Computed values

According to DFT-r2SCAN, CsLaSiO4 (P212121, #19) has a ρ of 5.33 g/cm³.